DFT results

| Compound | System | Theory | Remark | Lower limit of log10 of the uptake rate on Cu(111) over that on hydroxylated Si3N4 (250 °C) | Lower limit of log10 of the uptake rate on Cu(111) over that on hydroxylated Si3N4 (350 °C) | Upper limit of log10 of the uptake rate on Cu(111) over that on hydroxylated Si3N4 (250 °C) | Upper limit of log10 of the uptake rate on Cu(111) over that on hydroxylated Si3N4 (350 °C) |
|---|---|---|---|---|---|---|---|
| bare Cu(111) versus β-Si3N4(0001) with 6.0 OH and 6.0 NH per nm² | initial uptake of tetrakis(tert-butoxo)hafnium with no inhibitor, precursor at 10 Pa | transition-state theory on optB88-vdW//r2SCAN+rVV10 (no better than guessing on published processes) | r2SCAN+rVV10 missed its lab check on sticking probabilities; first steps on ideal surfaces, not a film's selectivity; the limits are for a further step that takes 1 s or no time; the slab has a lower form; this approach missed its lab check on selectivity | -2.0 | -3.1 | 1.0 | 1.3 |